{"formula": "Au3Ag", "sg": "Cmmm", "case": "neutral V_Ag, 32-atom cell, Au-rich", "xc": "PBEsol", "ΔE_f [eV]": 0.65}
{"formula": "ScAl2N3", "sg": "P-6m2", "case": "neutral V_Al (site 3 of 3), 48-atom cell, from the pure elements", "xc": "SevenNet-0 (machine-learned potential)", "ΔE_f [eV]": 5.15}
{"formula": "ordered ScTe0.5Se0.5", "sg": "R-3m", "case": "neutral V_Te, 28-atom cell, from the pure elements", "xc": "r2SCAN", "ΔE_f [eV]": 3.59}
{"formula": "BaO6Br2", "sg": "C2/c", "case": "neutral V_O (site 1 of 3), 36-atom cell, from the pure elements", "xc": "HSE06", "remark": "doubtful: it includes the strain energy of another functional's geometry", "ΔE_f [eV]": 0.53}
{"formula": "Zn3Al2Te6", "sg": "R3", "case": "neutral V_Al (site 2 of 2), 33-atom cell, from the pure elements", "xc": "MACE-MPA-0 (machine-learned potential)", "ΔE_f [eV]": 3.02}
{"formula": "Ba3Ca", "sg": "Fm-3m", "case": "neutral Ba vacancy (next to 4 Ba and 4 Ca), 32-atom cell, Ba-rich", "xc": "r2SCAN", "remark": "doubtful: it includes the strain energy of another functional's geometry", "ΔE_f [eV]": 0.66}
{"formula": "KLaIn2Cl6", "sg": "R3", "case": "neutral V_Cl (site 2 of 2), 30-atom cell, from the pure elements", "xc": "PBEsol", "ΔE_f [eV]": 3.74}
{"formula": "SrCa2Au", "sg": "P4mm", "case": "neutral Au_Ca (next to 4 Au, 8 Ca and 1 Sr), 32-atom cell, from the pure elements", "xc": "LDA", "remark": "doubtful: it includes the strain energy of another functional's geometry", "ΔE_f [eV]": 0.39}
{"formula": "Hf2CN", "sg": "R3m", "case": "neutral V_N, 28-atom cell, from the pure elements", "xc": "HSE06", "remark": "doubtful: it includes the strain energy of another functional's geometry", "ΔE_f [eV]": 4.28}
{"formula": "Y5Zn2Bi", "sg": "I4/mcm", "case": "neutral V_Y (12-fold site), 32-atom cell, from the pure elements", "xc": "BEEF-vdW", "remark": "doubtful: it includes the strain energy of another functional's geometry", "ΔE_f [eV]": 1.96}
{"formula": "Ca2Pt4ZnSn3", "sg": "P-4m2", "case": "neutral Zn_i, 30-atom cell, from the pure elements", "xc": "r2SCAN+SOC", "remark": "doubtful: it includes the strain energy of another functional's geometry", "ΔE_f [eV]": 1.06}
{"formula": "Sc2TaRh9", "sg": "P4/mmm", "case": "neutral Rh vacancy (site 4 of 4), 48-atom cell, from the pure elements", "xc": "r2SCAN", "ΔE_f [eV]": 2.52}
{"formula": "Li2MgMnF6", "sg": "R3", "case": "neutral Mn-on-Mg antisite, 40-atom cell, from the pure elements", "xc": "r2SCAN", "ΔE_f [eV]": 2.88}
{"formula": "ordered Sn0.125Si0.875C", "sg": "C2", "case": "neutral V_Si (site 4 of 4), 48-atom cell, from the pure elements", "xc": "HSE06", "remark": "doubtful: it includes the strain energy of another functional's geometry", "ΔE_f [eV]": 8.53}
{"formula": "Ba2MgAg3Zn4", "sg": "P-4m2", "case": "neutral Zn_i, 30-atom cell, from the pure elements", "xc": "LDA", "remark": "doubtful: it includes the strain energy of another functional's geometry", "ΔE_f [eV]": 0.13}
{"formula": "InGa2Al3As6", "sg": "Pmm2", "case": "neutral As vacancy (next to 2 Ga and 2 In), 24-atom cell, from the pure elements", "xc": "HSE06", "remark": "doubtful: it includes the strain energy of another functional's geometry", "ΔE_f [eV]": 3.00}
{"formula": "ScHf3Te8", "sg": "C2/m", "case": "neutral N_i, 24-atom cell, from the pure elements", "xc": "rVV10", "ΔE_f [eV]": 0.31}
{"formula": "Ca2NiTe4O10Cl2", "sg": "P-1", "case": "neutral O vacancy (site 5 of 5), 38-atom cell, from the pure elements", "xc": "PBEsol", "ΔE_f [eV]": 3.28}
{"formula": "Ta2Mo2CN3", "sg": "P3m1", "case": "neutral V_Mo (next to 6 N), 32-atom cell, from the pure elements", "xc": "SevenNet-0 (machine-learned potential)", "ΔE_f [eV]": 0.88}
{"formula": "In2Ga4BP7", "sg": "Cm", "case": "neutral Ga_In (site 1 of 2), 28-atom cell, from the pure elements", "xc": "r2SCAN", "ΔE_f [eV]": -0.44}
{"formula": "YZnGa5", "sg": "P4/mmm", "case": "neutral Y_i, 28-atom cell, from the pure elements", "xc": "r2SCAN+D3(BJ)", "ΔE_f [eV]": -2.99}
{"formula": "YZrZn", "sg": "Cmcm", "case": "neutral V_Zn, 36-atom cell, from the pure elements", "xc": "r2SCAN", "ΔE_f [eV]": 1.45}
{"formula": "Y2AuZn5", "sg": "P21/m", "case": "neutral Y-on-Au antisite, 32-atom cell, from the pure elements", "xc": "PBEsol", "ΔE_f [eV]": 2.56}
{"formula": "CuInHfO4", "sg": "Pmc2_1", "case": "neutral V_O (next to 2 Cu and 1 Hf), 28-atom cell, from the pure elements", "xc": "MACE-MPA-0 (machine-learned potential)", "ΔE_f [eV]": 3.36}
{"formula": "CsPH", "sg": "P1", "case": "neutral V_H (3-fold site), 36-atom cell, from the pure elements", "xc": "vdW-DF2", "remark": "doubtful: it includes the strain energy of another functional's geometry", "ΔE_f [eV]": 0.49}
{"formula": "T2-Ta5B2Si", "sg": "I4/mcm", "case": "neutral Ta vacancy (4-fold site), 32-atom cell, from the pure elements", "xc": "r2SCAN-L", "remark": "doubtful: it includes the strain energy of another functional's geometry", "ΔE_f [eV]": 2.65}
{"formula": "Zr6AgIn", "sg": "Pm-3", "case": "neutral V_Zr, 32-atom cell, from the pure elements", "xc": "r2SCAN", "ΔE_f [eV]": 2.47}
{"formula": "WMo2Ge3Si3", "sg": "Cm", "case": "neutral V_Ge (next to 3 Mo, 5 Si and 2 W), 27-atom cell, from the pure elements", "xc": "MS1", "remark": "doubtful: it includes the strain energy of another functional's geometry", "ΔE_f [eV]": 2.78}
{"formula": "Sr2HgGe", "sg": "Fm-3m", "case": "neutral Ar_i, 32-atom cell, from the pure elements", "xc": "r2SCAN+D3(BJ)-ATM", "remark": "doubtful", "ΔE_f [eV]": 3.94}
{"formula": "Zr5Sb3S", "sg": "P-31m", "case": "neutral V_Sb, 54-atom cell, from the pure elements", "xc": "PBEsol", "ΔE_f [eV]": 3.42}
{"formula": "MgHfPtZn", "sg": "F-43m", "case": "neutral Hf-on-Pt antisite, 32-atom cell, from the pure elements", "xc": "PET-OMat-S (machine-learned potential)", "ΔE_f [eV]": 4.04}
{"formula": "Ti2W4CN5", "sg": "P3m1", "case": "neutral V_N (site 1 of 5), 48-atom cell, from the pure elements", "xc": "r2SCAN+SOC", "remark": "doubtful: it includes the strain energy of another functional's geometry", "ΔE_f [eV]": 0.24}